DFT results

formula & symmetry & case & theory & remark & Ta 4f BE shift referenced to the tantalum-on-hafnium defect with charge +1 [eV] \\
\hline
ordered Hf$_{0.5}$Zr$_{0.5}$O$_2$ & Pc & interstitial O paired with a Ta dopant on a Hf site, polar orthorhombic phase, Hf and Zr in alternate (001) planes, charge +1, on the O site with 2 Zr at 2.04 to 2.16 Å and 1 Hf at 2.13 Å, atom: Ta with 7 O at 1.94 to 2.18 Å, part of the defect & HSE06 ΔSCF on r2SCAN geometries & such values missed their lab check, which had only other elements; the frozen core may make Ta's shifts 10 to 20% too large & -0.09 \\